Computed values

Calculations on AuK4RbP2 (P6_3/mmc) with r²SCAN+rVV10 shifted to the HSE06 gap yield a static refractive index n(0) of 2.40, a high-frequency relative permittivity of 5.77, a refractive index at 589 nm of 3.11, a zero-frequency electronic birefringence Δn(0) of 0.602, a 589 nm birefringence of 1.392 and a direct absorption edge (α = 1 μm⁻¹) of 1.71 eV.

With r²SCAN shifted to the HSE06 gap, we obtain for ZrGe2O6 (C2/c) a static refractive index n(0) of 1.76, a high-frequency relative permittivity of 3.08, a refractive index at 589 nm of 1.78, a zero-frequency electronic birefringence Δn(0) of 0.066, a 589 nm birefringence of 0.071 and a Vd of 47.

With r²SCAN shifted to the HSE06 gap, we obtain for BaPoO3 (P2_1/m) a static refractive index n(0) of 2.13, a high-frequency relative permittivity of 4.52, a refractive index at 589 nm of 2.25, a zero-frequency electronic birefringence Δn(0) of 0.343, a 589 nm birefringence of 0.449 and a direct absorption edge (α = 1 μm⁻¹) of 2.38 eV.

Calculations on CrAgP2O7 (P2_1/c) with r²SCAN+U shifted to the HSE06 gap yield a static refractive index n(0) of 1.77, a high-frequency relative permittivity of 3.13, a refractive index at 589 nm of 1.79, a zero-frequency electronic birefringence Δn(0) of 0.023, a 589 nm birefringence of 0.023 and a Vd of 48.

Calculations on Cs2GeS3 (C2/m) with r²SCAN+rVV10 shifted to the HSE06 gap yield a static refractive index n(0) of 1.96, a high-frequency relative permittivity of 3.82, a refractive index at 589 nm of 2.02, a zero-frequency electronic birefringence Δn(0) of 0.114, a 589 nm birefringence of 0.135 and a Vd of 21.

With r²SCAN+rVV10 shifted to the HSE06 gap, we obtain for SrBi5O9 (P1) a static refractive index n(0) of 2.39, a high-frequency relative permittivity of 5.73, a refractive index at 589 nm of 2.34, a zero-frequency electronic birefringence Δn(0) of 0.293, a 589 nm birefringence of 0.250 and a direct absorption edge (α = 1 μm⁻¹) of 1.61 eV.

With r²SCAN shifted to the HSE06 gap, we obtain for BiMgRuO6 (P-31c) a static refractive index n(0) of 2.77, a high-frequency relative permittivity of 7.66, a refractive index at 589 nm of 3.79, a zero-frequency electronic birefringence Δn(0) of 0.673, a 589 nm birefringence of 1.821 and a direct absorption edge (α = 1 μm⁻¹) of 1.95 eV.

Calculations on MnLuPO (Pmc2_1) with r²SCAN shifted to the HSE06 gap yield a static refractive index n(0) of 3.63, a high-frequency relative permittivity of 13.2, a refractive index at 589 nm of 3.69, a zero-frequency electronic birefringence Δn(0) of 1.558, a 589 nm birefringence of 1.569 and a direct absorption edge (α = 1 μm⁻¹) of 0.43 eV.

Calculations on Mn2Sb3O6Cl (P2/c) with r²SCAN+U+rVV10 shifted to the HSE06 gap yield a static refractive index n(0) of 2.07, a high-frequency relative permittivity of 4.29, a refractive index at 589 nm of 2.14, a zero-frequency electronic birefringence Δn(0) of 0.040, a 589 nm birefringence of 0.046 and a Vd of 20.

With r²SCAN+rVV10 shifted to the HSE06 gap, we obtain for C8H18I4Si2 (P-1) a static refractive index n(0) of 1.86, a high-frequency relative permittivity of 3.44, a refractive index at 589 nm of 1.91, a zero-frequency electronic birefringence Δn(0) of 0.163, a 589 nm birefringence of 0.190 and a Vd of 23.

With r²SCAN shifted to the HSE06 gap, we obtain for CsYCdF6 (Imma) a static refractive index n(0) of 1.43, a high-frequency relative permittivity of 2.04, a refractive index at 589 nm of 1.44, a zero-frequency electronic birefringence Δn(0) of 0.014, a 589 nm birefringence of 0.015 and a Vd of 80.

Calculations on YAlS3 (Ama2) with r²SCAN+rVV10 shifted to the HSE06 gap yield a static refractive index n(0) of 2.17, a high-frequency relative permittivity of 4.72, a refractive index at 589 nm of 2.27, a zero-frequency electronic birefringence Δn(0) of 0.078, a 589 nm birefringence of 0.089 and a Vd of 17.

Calculations on RhKIO6 (P312) with r²SCAN shifted to the HSE06 gap yield a static refractive index n(0) of 2.08, a high-frequency relative permittivity of 4.35, a refractive index at 589 nm of 2.49, a zero-frequency electronic birefringence Δn(0) of 0.355, a 589 nm birefringence of 1.254 and a direct absorption edge (α = 1 μm⁻¹) of 1.88 eV.

With r²SCAN+rVV10 shifted to the HSE06 gap, we obtain for C14H17ClN2OS2 (P-1) a static refractive index n(0) of 1.82, a high-frequency relative permittivity of 3.30, a refractive index at 589 nm of 1.87, a zero-frequency electronic birefringence Δn(0) of 0.262, a 589 nm birefringence of 0.307 and a Vd of 21.

With r²SCAN+U shifted to the HSE06 gap, we obtain for FeMg2SbO6 (P2_1/m) a static refractive index n(0) of 1.98, a high-frequency relative permittivity of 3.92, a refractive index at 589 nm of 2.04, a zero-frequency electronic birefringence Δn(0) of 0.056, a 589 nm birefringence of 0.074 and a Vd of 23.

Calculations on Cr2YCsO8 (P-3m1) with r²SCAN shifted to the HSE06 gap yield a static refractive index n(0) of 1.86, a high-frequency relative permittivity of 3.46, a refractive index at 589 nm of 1.93, a zero-frequency electronic birefringence Δn(0) of 0.027, a 589 nm birefringence of 0.023 and a Vd of 17.